DFT results

formula  space group  system  theory  remark  result
Ti–Ba pair (neutral atoms, isolated)  -  lowest-lying state found, unrestricted orbitals  scalar-relativistic CCSD(T)  unlike r2SCAN's  net number of unpaired spins (1.8 Å apart) 0.00; net number of unpaired spins (2 Å apart) 0.00
gas-phase reaction Al(N(CH3)2)2(hfac) → Al(CH3NCH2)(hfac) + HN(CH3)2  -  hfac: hexafluoroacetylacetonate  PBE0-D3(BJ)  -  magnitude of the transition state's imaginary frequency 1141 cm-1; C-H distance in the transition state (breaking bond) 1.65 Å; Al-N distance in the transition state (breaking bond) 1.912 Å; N-H distance in the transition state (forming bond) 1.205 Å
an adlayer of atomic N on Ni(111)  -  0.85 nm² cell  rev-vdW-DF2  not checked against measurements; the surface itself rearranges  mean formation energy per adsorbate (9.4 per nm², against N2(g)) -0.07 eV
a-In-Zn-O (cation ratio In:Zn = 1:2)  -  O atom (bonded to 2 In and 2 Zn; 3.03 Å from the defect) at interstitial H (charge -1; as a hydroxyl; nearest metals Zn at 2.5 Å, Zn at 2.5 Å, In at 2.5 Å, Zn at 2.6 Å and Zn at 2.8 Å)  HSE06 on r2SCAN geometries  such values missed their lab check; a learned potential made the glass; metals trap two of the electrons, and in HSE06 such forms are almost never as stable as charge +1  quadrupole coupling C_Q of ¹⁷O 2.66 MHz
monoclinic ZrO$_2$  -  vacancy on the oxygen sublattice adjacent to chlorine on the oxygen site, charge -2, spin 1/2, on the O site with 4 Zr at a mean 2.21 Å and the O site with 3 Zr at a mean 2.09 Å, about C1 symmetry, nucleus: O with 4 Zr at 2.14 to 2.30 Å, 2.3 Å from the atom with the most spin  hybrid DFT (HSE06)  -  isotropic ¹⁷O hyperfine coupling a -2.65 MHz; axial ¹⁷O hyperfine coupling b (A∥ = a + 2b) -2.68 MHz; net spin on the atom (in its Voronoi cell) 0.036 electrons; net p spin on the atom (in its PAW sphere) 0.007 electrons
RuAl(110) (clean surface)  -  surface Ru atom (bonded to 6 Al and 4 Ru, and to Al of the adsorbate; level with the adsorbate-free surface's top heavy atom) beside reacted AlCl3 (split into AlCl2 (on Ru) and Cl (on Al and Ru)), adsorbed at an areal density of 1.00/nm²  PBEsol ΔSCF on r2SCAN+rVV10 geometries  its lab check passed, but had no case like this; its calibration, in a metal, may not carry over; other products may be lower  core-level Ru 3d5/2 binding energy (from the Fermi level, calibrated to one measured line) 278.73 eV
clean (100)-oriented TiN surface  -  reaction [C4H10O3P]* + Ru(tmm)(CO)3 → [C4H10O3P]Ru(tmm)(CO)2* + CO (Ru(tmm)(CO)3 = tricarbonyl(trimethylenemethane)ruthenium) at a full inhibitor layer of butylphosphonic acid (bound by BuPO3H2 → PC4H10O3* + ½ H2; 5.6 per nm²), slab cell with a surface area of 1.78 nm²  optB88-vdW//r2SCAN+rVV10  not checked against measurements; from a constrained structure, not a true saddle; its electronic state is in doubt  activation barrier (from the adsorbed state) 9.32 eV
the reaction C2H4* → CH2CH* + H* on Ru(0001) precovered with 9.8 CH per nm²  -  1.02 nm² cell  RPBE//rev-vdW-DF2  any barrier to entering the layer is left out  energy of the transition state relative to the gas-phase reactant 0.61 eV
surface step CHCHCO* + O* → CCHCO* + OH* on the (111) face of rhodium  -  -  harmonic transition-state theory on RPBE//rev-vdW-DF2  -  log10 of the forward rate constant in s⁻¹ (200 °C, per site at unit coverages) -0.3; log10 of the forward rate constant in s⁻¹ (300 °C, per site at unit coverages) 2.1; log10 of the forward rate constant in s⁻¹ (400 °C, per site at unit coverages) 3.7; log10 of the backward rate constant in s⁻¹ (300 °C, per site at unit coverages) 4.4
N–Ne pair (neutral atoms, isolated)  -  putative electronic ground state  scalar-relativistic r2SCAN  -  highest occupied orbital energy (0.3 Å apart) -5.30 eV; highest occupied orbital energy (0.35 Å apart) -5.00 eV; highest occupied orbital energy (0.4 Å apart) -4.78 eV; highest occupied orbital energy (0.45 Å apart) -4.52 eV; highest occupied orbital energy (0.5 Å apart) -4.17 eV; highest occupied orbital energy (0.6 Å apart) -3.24 eV
the second intermediate in the aqueous cleavage of the Si-O bond of Si(OSiH3)F2-OSiH3 (a cluster model of SiO2) by water (helped by NH4⁺)  -  3 further explicit waters, etchant at 1 mol/L, associative path; at this point: adduct  B3LYP-D4/C-PCM  -  Si-O distance (bond to the leaving group) 1.655 Å
hydroxylated monoclinic HfO$_2$($\bar{1}$11) with terminal and bridging OH densities of 2.3 and 2.3 nm⁻² respectively  -  band of the bend of OH bonded to Hf (one mode per cell) at the reacting site before the step O-H* + SiMe3Cl → O-SiMe3* + HCl, A$_{cell}$ = 1.3 nm²  DFT (PBEsol)  not checked against measurements; rough, from few k-points  infrared intensity (per cell, summed over both in-plane directions) 86 km/mol
the product complex of the gas-phase abstraction Co(tmeda)Cl2 + SiH3 → Co(tmeda)Cl + SiH3Cl  -  triplet; tmeda: tetramethylethylenediamine  ωB97M-V//ωB97X-D3(BJ)  not checked against measurements; spin-contaminated  enthalpy at 298 K relative to the separated reactants -121.7 kJ/mol
splitting of chemisorbed WF$_2$ into adsorbed WF and a fluorine adatom on Si-terminated WSi$_2$(112) with the tetragonal structure  -  -  r2SCAN+rVV10//rev-vdW-DF2  the same calculation in rev-vdW-DF2 missed its lab check  activation barrier from the adsorbed reactant 0.03 eV
β-Si3N4  P63/m  interstitial Fe, charge 0, spin 1, about S6 symmetry, nucleus: Si with 4 N at 1.73 to 1.74 Å, 5.76 Å from the atom with the most spin, mean of 6 alike  DD-PBE0 on HSE06 geometries  the isotropic part lacks core polarization  isotropic ²⁹Si hyperfine coupling a 0.39 MHz; axial ²⁹Si hyperfine coupling b (A∥ = a + 2b) -0.09 MHz
ZnInGaO$_4$  R3m  arsenic on the gallium site, ordered host, defect in charge state 0  DFT (r2SCAN)  -  distance from As to O (the 2 nearest O) 1.93 Å; distance from As to O (the 3rd nearest O) 1.98 Å; distance from As to O (the 4th nearest O) 2.13 Å; distance from As to O (the 5th nearest O) 2.25 Å
a-In–Ga–Zn–O with cation ratio In:Ga:Zn = 2:1:1  -  O atom (neighbours In at 2.08 Å (which has 5 O), In at 2.16 Å (6 O), In at 2.19 Å (6 O); 2.93 Å from the defect) at an O vacancy holding one H (charge -1; as H on metal; the missing O was bonded to 1 In and 2 Ga; nearest metals Ga at 1.8 Å, In at 2.1 Å, Ga at 2.7 Å, In at 3.2 Å and Zn at 3.3 Å)  LAK on r2SCAN geometries  such values missed their lab check; a learned potential made the glass; it may ionize in a larger cell; metals trap two of the electrons, and in HSE06 such forms are almost never as stable as charge +1; includes a lasting rearrangement of the glass; the sign means little, as η is near 1  quadrupole coupling C_Q of ¹⁷O -5.04 MHz; field-gradient asymmetry η 0.99
amorphous SiO$_2$ with 4.1×10¹⁴ OH/cm²  -  reaction O-[C4H12NSi]* + MoCl5 → O-MoCl4* + [C4H12NSi]Cl at a full inhibitor layer of bis(dimethylamino)dimethylsilane (bound by SiMe2(NMe2)2 + H* → SiC4H12N* + C2H7N; 2.1 per nm²), less one molecule per cell,, slab cell with a surface area of 1.45 nm²  rev-vdW-DF2//r2SCAN+rVV10  not checked against measurements; one patch of a glass that a learned potential made; the reference layer relaxed to a lower form; the slab has a lower form  transition-state energy (relative to the separated reactants) 1.51 eV; activation barrier (from the adsorbed state) 2.19 eV; reaction energy (from the separated reactants to the adsorbed products) -0.23 eV; reaction energy (from the separated reactants to the separated products) 0.23 eV
reaction cyclo[CH(SiI$_2$)CHCHCHCH]* → (Cp)* + SiI$_2$* on Ni/Si-terminated NiSi(111)  -  -  harmonic transition-state theory on rev-vdW-DF2  this method missed its lab check on barriers; the surface itself rearranges; a bond is so stretched that an adsorbate may be little more than its pieces  log10 of the backward rate constant in s⁻¹ (300 °C, per site at unit coverages) 4.7
HBr adsorbed on bare Ti(0001)  -  coverage 0.84 per nm², intact  vdW-DF2  at best metastable, as a reacted form is lower in r2SCAN+rVV10  shortest bond from adsorbate Br to surface Ti 2.80 Å
first-order saddle point along the gas-phase silylation pathway from TiI4 + SiH4 to Ti(SiH3)I3 + HI  -  singlet path  ωB97X-D3(BJ)  -  magnitude of the imaginary frequency 448 cm-1; total Hirshfeld charge on the first reactant's atoms 0.00 e
Si  Fd$\bar{3}$m  Fe_i at the undissociated 60° dislocation core, Burgers vector 1/2⟨110⟩, line along ⟨110⟩, glide plane (111), core structure: glide set, with a 5/7 ring and its core atoms paired along the line, one defect per 15.4 Å of line  DFT (r2SCAN)  an electronic state is unsure  distance from Fe to its nearest atom (at the core, charge +1) 2.35 Å; Löwdin charge of Fe (at the core, charge +1) 0.74 e; Hirshfeld moment of Fe (at the core, charge +1) 2.37 μB; distance of its best site from the core's centre (charge +1) 5.2 Å; excess Voronoi volume of its best site in the clean core (charge +1) -5.0 %
gaseous Pd(PF3)3  -  name: tris(trifluorophosphine)palladium  ωB97M-V//ωB97X-D3(BJ)  -  Pd 4d share of the orbital emptied by vertical ionization 49 %; P 3s share of the orbital emptied by vertical ionization 18 %; P 3p share of the orbital emptied by vertical ionization 17 %; F 2p share of the orbital emptied by vertical ionization 11 %; share of the orbital emptied by vertical ionization that lies outside the free atoms' occupied shells 5 %; root-mean-square radius of the orbital emptied by vertical ionization 1.8 Å
Zn and V co-doped wurtzite AlN (4.17% and 2.08% of cation sites, respectively)  -  stress-free, Al$_{45}$Zn$_2$VN$_{48}$ SQS supercell, one configuration  hybrid DFT (HSE06)  not checked against measurements  lattice constant a 3.114 Å; lattice constant c 4.980 Å
the gas-phase dissociation PCl2(SMe)⁻ → PCl(SMe) + Cl⁻  -  -  ωB97M-V//ωB97X-D3(BJ)  not checked against measurements  dissociation energy at 0 K 0.89 eV
H$_3$PO$_4$-promoted aqueous-phase hydrolysis of the Si-O linkage in the Si(OH)$_3$-OSi(OH)$_3$ cluster representing SiO$_2$  -  3 added explicit waters, c(etchant) = 1 mol/L, along the associative path  LC-ωPBE-D3(BJ)/SMD//B3LYP-D4  this method missed its lab check; in ωB97M-V/SMD it lies below a neighboring minimum, so is no barrier from that side  Gibbs energy of the second transition state relative to the separated reactants (H transfer, 25 °C) 74.3 kJ/mol
the gas-phase oxidative addition RuCl2(CO)2 + H2 → RuH2Cl2(CO)2  -  -  PW6B95-D3(BJ) on a saddle from the learned potential OrbMol-v2  not checked against measurements; DFT didn't confirm this saddle  transition-state electronic energy relative to the separated reactants (singlet path, step 2 of 2) 5.4 kJ/mol
gaseous Cr(CO)5⁻  -  doublet, anion of: pentacarbonylchromium  ωB97X-D3(BJ)  -  Hirshfeld charge on the Cr atom 0.12 e; least positive Hirshfeld charge on one carbonyl ligand -0.26 e; most positive Hirshfeld charge on one carbonyl ligand -0.21 e; Hirshfeld spin population on the Cr atom 0.34; lowest Hirshfeld spin population on one carbonyl ligand -0.01; highest Hirshfeld spin population on one carbonyl ligand 0.16
Al(CH$_3$CH(CH$_2$)CH$_3$)Cl$_2$* decomposition to Al(CH$_3$CH(CH$_2$)CH$_3$)Cl* + Cl* over the Al/Ir-terminated (110) surface of IrAl  -  -  rev-vdW-DF2  the saddle has no imaginary mode on a rigid slab  Al-Cl distance in the transition state (breaking bond) 4.10 Å; net Bader charge on the adsorbate in the transition state 0.04 e; zero-point correction to the forward barrier 0.00 eV
a-In–Ga–Zn–O with cation ratio In:Ga:Zn = 2:2:1  -  O atom (bonded to 1 In, 2 Ga and 1 Zn at 1.82 to 2.30 Å), quenched structure 4, no defects  DFT (r2SCAN)  such values missed their lab check; a learned potential made the glass  quadrupole coupling C_Q of ¹⁷O -3.65 MHz; field-gradient asymmetry η 0.64
Al in place of one Ta atom in the top plane of the Ta(110) surface  -  -  r2SCAN+rVV10 on rescaled rev-vdW-DF2 geometries  the same calculation in rev-vdW-DF2 missed its lab check on pure metals  substitution energy (Al taken from solid Al, Ta returned to solid Ta) -1.00 eV; segregation energy (from the like site 4.6 Å deep, negative if this site is favored) -0.56 eV
C-doped InAs (F-43m, 6.25% of In sites substituted, 1.1×10²¹ cm⁻³)  -  ordered doping with neutral centers, lattice parameters constrained to undoped r2SCAN+rVV10 values, excluding spin-orbit coupling  TASK on r2SCAN geometries  not checked against measurements; its carriers are neither clearly free nor bound  shift of the valence band edge on doping (aligned at the host's cores) -0.050 eV; spectral weight kept by the valence band edge 89 %; share of the valence band edge on C 0.8 %